Formula & Symmetry & Functional & Remark & Formation energy [eV/atom] \\
\hline
LaNiO3 & No. 74 & DFT-LDA & doubtful: it includes the strain energy of another functional's geometry & -2.53 \\
Ba2CdO3 & No. 139 & r2SCAN meta-GGA & doubtful: two programs disagree under PBEsol & -2.22 \\
C12H4N2Te2 & No. 2 & r2SCAN meta-GGA & doubtful: it includes the strain energy of another functional's geometry & 0.31 \\
Ru2Co3Pd2 & No. 12 & r2SCAN meta-GGA & doubtful: it includes the strain energy of another functional's geometry & 0.18 \\
Mg2TiGeO6 & No. 12 & RPA@r²SCAN & - & -2.68 \\
Ti2Co3Ir & R-3m & RPA@r²SCAN & - & -0.33 \\
ZrHfSe2Te2 & No. 10 & LAK & doubtful: it includes the strain energy of another functional's geometry & -1.17 \\
In2CF2 & No. 166 & RPA@r²SCAN & - & -0.87 \\